First-principles data

WTeMo2O12 [Cm] / DFT-PBE (remark: doubtful: it includes the strain energy of another functional's geometry) / energy of mixing from WMoO6 and TeMoO6 in the Cmm2 structure: -5.788 meV/atom